Crystal, Space group, System, Theory, Result
Ir3B2, Imma, "(011) surface, ending in Ir over IrB and, on the other side, ending in IrB over Ir", r2SCAN, average surface energy of the two slab faces 2.76 J m-2; isotropic part of the mean tensile surface stress 3.7 N/m
La₂MgTe₄, "I4̄2d, #122", "(1 1 0)-oriented surface, outermost layer half a plane of Mg, subsurface LaTe", r2SCAN+rVV10, average surface energy of the two slab faces 0.54 J m-2; isotropic part of the mean tensile surface stress -0.6 N/m
YCo₃P₂, "Pmmn, #59", "(0 1 0)-oriented surface, outermost layer half a plane of Co, subsurface P and, on the other side, outermost layer half a plane of Co, subsurface YCo₃P₂", r2SCAN, average surface energy of the two slab faces 1.90 J m-2; isotropic part of the mean tensile surface stress 1.0 N/m
ScMgPt₂Ga₄, "Amm2, #38", "(1 0 0)-oriented surface, outermost layer half a plane of Ga, subsurface MgPt and, on the other side, outermost layer half a plane of Ga, subsurface Ga and ScPt", r2SCAN, average surface energy of the two slab faces 1.45 J m-2; isotropic part of the mean tensile surface stress 1.2 N/m
Mo9O26, P2/c, "(100) surface, ending in MoO2 over O and, on the other side, ending in O over Mo", r2SCAN, average surface energy of the two slab faces 1.03 J m-2; isotropic part of the mean tensile surface stress -0.1 N/m
YPt2Si2, P4/nmm, "(001) surface, ending in Y over Pt and, on the other side, ending in Si over 2 Pt", r2SCAN, average surface energy of the two slab faces 1.75 J m-2; isotropic part of the mean tensile surface stress 0.0 N/m
Heusler YAg₂In, -, "(1 0 0)-oriented surface, outermost layer 2 Ag, subsurface YIn and, on the other side, outermost layer YIn, subsurface 2 Ag", r2SCAN, average surface energy of the two slab faces 1.21 J m-2; isotropic part of the mean tensile surface stress 1.8 N/m
Ag₂Al₂Te₃Se, "C2, #5", "(2 0 1̄)-oriented surface, outermost layer Te, subsurface Al and, on the other side, outermost layer Ag, subsurface Se", r2SCAN+rVV10, average surface energy of the two slab faces 0.49 J m-2; isotropic part of the mean tensile surface stress -0.1 N/m
BaCu2Ga, R-3m, "(10-11) surface, ending in Ga over Cu and, on the other side, ending in Cu over Ba", r2SCAN, average surface energy of the two slab faces 0.98 J m-2; isotropic part of the mean tensile surface stress 0.1 N/m
MgHfRhIr, "F4̄3m, #216", "(1 1 1)-oriented surface, outermost layer half a plane of Rh, subsurface Mg and, on the other side, outermost layer half a plane of Rh, subsurface Hf", r2SCAN, average surface energy of the two slab faces 2.38 J m-2; isotropic part of the mean tensile surface stress 2.2 N/m
Li₄TaO₅, "I4/m, #87", "(1 0 1)-oriented surface, outermost layer O, subsurface Li, O and Ta and, on the other side, outermost layer Li, subsurface O", r2SCAN, average surface energy of the two slab faces 0.89 J m-2; isotropic part of the mean tensile surface stress -0.6 N/m
ZnSn2O5, Cmcm, "(001) surface, ending in ZnO over O and, on the other side, ending in O over SnO", r2SCAN, average surface energy of the two slab faces 1.12 J m-2; depth of empty surface states below the conduction band minimum 0.27 eV; isotropic part of the mean tensile surface stress 0.4 N/m
V4AlC2P, P-6m2, "(10-10) surface, ending in Al (out of V2Al) over 2 V (out of V2P) and 2 C and, on the other side, ending in P (out of V2P) over 2 V (out of V2Al) and 2 C", r2SCAN, average surface energy of the two slab faces 2.19 J m-2; isotropic part of the mean tensile surface stress 2.5 N/m
La₅Sb₃Br, "P6₃/mcm, #193", "(0001)-oriented surface, outermost layer 2 La (out of La₂Br), subsurface La₃Sb₃ and, on the other side, outermost layer Br (out of La₂Br), subsurface La₃Sb₃", r2SCAN+rVV10, average surface energy of the two slab faces 0.94 J m-2; isotropic part of the mean tensile surface stress 0.8 N/m
Ba₃CaRu₂O₉, "P3̄m1, #164", "(011̄1)-oriented surface, outermost layer Ba₂O (out of Ba₃O), subsurface O and, on the other side, outermost layer Ba (out of Ba₃O), subsurface O", r2SCAN, average surface energy of the two slab faces 1.11 J m-2; filled surface-state level above E_v 0.18 eV; isotropic part of the mean tensile surface stress 0.5 N/m
Mg₆Si₂N, "Fm3̄m, #225", "(1 0 0)-oriented surface, outermost layer Mg₄N, subsurface Mg₂Si₂ and, on the other side, outermost layer Mg₂Si₂, subsurface Mg₄N", r2SCAN, average surface energy of the two slab faces 1.06 J m-2; isotropic part of the mean tensile surface stress 1.1 N/m